DFT-r2SCAN gives tantalum trialuminide (TaAl3) [I4/mmm, #139] (D022 structure, in tension along [110], other stresses relaxed) a length of the most stretched Ta–Al bond at 0% tensile strain of 2.710 angstrom, a length of the most stretched Ta–Al bond at 1% tensile strain of 2.737 angstrom, a length of the most stretched Ta–Al bond at 2.5% tensile strain of 2.778 angstrom, a length of the most stretched Ta–Al bond at 5% tensile strain of 2.846 angstrom, a length of the most stretched Ta–Al bond at 7.5% tensile strain of 2.914 angstrom and a length of the most stretched Ta–Al bond at 10% tensile strain of 2.981 angstrom.